DFT results

Calculations on an interstitial Sr atom in fluorinated silicate glass (SiOF) containing 7% F (charge +1 e, most stable site in each amorphous cell, cell-averaged) with DFT-r2SCAN (remark: this method missed its lab check; the glass is a bond-switching model) yield a distance from Sr to its nearest atom of 2.59 Å.